We ran GGA-PBEsol on Ba2AlGa3O8 [P1] and found that its bulk modulus is 81 GPa. We ran MACE-MPA-0 (machine-learned potential) on Mn2CdHgS3Se [Pm] (remark: not the ground state) and found that its bulk modulus is 46 GPa. We ran GGA-PBEsol on O3-NaScO2 and found that its bulk modulus is 111 GPa. We ran HSEsol on Rh2In2Sn [P-3m1] and found that its bulk modulus is 150 GPa. We ran GGA-PBEsol on SrBe2N2 [I4/mcm] and found that its bulk modulus is 110 GPa. We ran GGA-PBEsol on Sr2Sc2Si2PN5 [P1] and found that its bulk modulus is 102 GPa. We ran PET-MAD-S 1.6 (machine-learned potential) on MgZn2STeSe [C2] and found that its bulk modulus is 54 GPa. We ran PET-OMat-S+D3(BJ) (machine-learned potential) on CsK3Ag2Sb2 [Pm] and found that its bulk modulus is 18 GPa. We ran HSE on ZnLa2 [P4/mmm] and found that its bulk modulus is 34 GPa. We ran PET-OMAD-S+D3(BJ) (machine-learned potential) on Mg2CdZnTe4 [Amm2] and found that its bulk modulus is 43 GPa. When LuCuNO [P4/mmm] is calculated with GGA-PBEsol, the bulk modulus is 179 GPa. We ran GGA-PBEsol on In2CS [I-42d] and found that its bulk modulus is 86 GPa. When Fe2Ni2Tl [R-3m] is calculated with SevenNet-0 (machine-learned potential), the bulk modulus is 104 GPa. We ran r²SCAN on TiNb2Mo [Fm-3m] and found that its bulk modulus is 181 GPa. When InAl4P3As2 [R3m] is calculated with GGA-PBEsol, the bulk modulus is 76 GPa. When InGa3Al2Sb6 [Pmm2] is calculated with PET-OMAD-S+D3(BJ) (machine-learned potential), the bulk modulus is 52 GPa.